{"formula": "otherwise H-passivated Si(110) surface", "case": "reaction SiH3CH3(g) → SiH3* + CH3* (dissociative adsorption) at two top atoms that surface each other across a trough (bare Si and bare Si), A = 1.25 nm² per surface cell", "xc": "r²SCAN+rVV10", "remark": "not checked against measurements", "E_ads of the unreacted molecule (negative = bound) [eV]": -0.23, "reaction energy relative to the separated reactants [eV]": -2.21}
{"formula": "hydroxylated (101) surface of α-cristobalite SiO₂, 4.9 OH nm⁻², all single silanols", "case": "reaction O-W(NtBu)2(NMe2)* + H2O → O-W(NtBu)2(OH)* + HNMe2 (co-reactant's ligand exchange; following O-H* + W(NtBu)2(NMe2)2 → O-W(NtBu)2(NMe2)* + HNMe2; the grafted W is bonded to one O of the surface), A = 1.63 nm² per surface cell", "xc": "ωB97M-V//r²SCAN+rVV10", "remark": "not checked against measurements", "E_ads of the unreacted molecule (negative = bound) [eV]": -0.67, "overall reaction energy, from separated reactants to separated products [eV]": 0.10, "E_rxn at the most stable site found (separated products vs. separated reactants) [eV]": -0.03, "E_rxn with the gaseous product still adsorbed, relative to the separated reactants [eV]": -0.83, "product desorption energy [eV]": 0.93}
{"formula": "hydroxylated bixbyite Y₂O₃(111) with 3.1×10¹⁴ cm⁻² bridging OH groups", "case": "reaction OH* + EtSH → SEt* + H2O (surface group's replacement), A = 1.94 nm² per surface cell", "xc": "HSE06-D3(BJ)//r²SCAN+rVV10", "remark": "not checked against measurements", "E_ads of the unreacted molecule (negative = bound) [eV]": -0.99}
{"formula": "Si(001)-(2×1)-Cl surface", "case": "reaction H2(g) + Cl* → H* + HCl(g) (exchange with a surface group; the two bonds swap partners) at a surface Ge atom next to Ge, A = 2.36 nm² per surface cell", "xc": "ωB97M-V//r²SCAN+rVV10", "remark": "not checked against measurements", "E_ads of the unreacted molecule (negative = bound) [eV]": -0.04, "overall reaction energy, from separated reactants to separated products [eV]": 0.45, "E_rxn with the gaseous product still adsorbed, relative to the separated reactants [eV]": 0.26, "product desorption energy [eV]": 0.19}
{"formula": "a-Si₃N₄ surface model with 4.3 NH₂ sites and 4.3 NH sites per nm²", "case": "etch step (*N)2Si(OH)2 + H2O(g) → (*N)Si(OH)3 + *NH (H2O breaking the Si-N back bond; once the site has reacted with 1 H2O), reacting Si: initial d(Si-O) = 1.63, 1.66 Å, d(Si-N) = 1.75, 1.79 Å, 1.75 Å bond broken, 1.16 nm² supercell", "xc": "r²SCAN+rVV10", "remark": "not checked against measurements; one patch of a glass that a learned potential made; one site of one small amorphous model; the surface is metastable, as it has a lower form", "adsorption energy ΔE_ads of the unreacted species (more negative = more strongly bound) [eV]": -0.61, "reaction energy at the most favourable site found (product relative to separated reactants) [eV]": -1.30}